Simulation summary

crystal & symmetry & system & functional & distance from Cu to its nearest atom (in the bulk, charge -2) [Å] & Löwdin charge of Cu (in the bulk, charge -2) [e] \\
\hline
InP & #216 & substitutional Cu on the In site at the P-core undissociated 60° dislocation, Burgers vector 1/2⟨110⟩, line along ⟨110⟩, glide plane (111), core structure: glide set, with a 5/7 ring and a single period, one defect per 16.7 Å of line & r²SCAN & 2.31 & 0.76 \\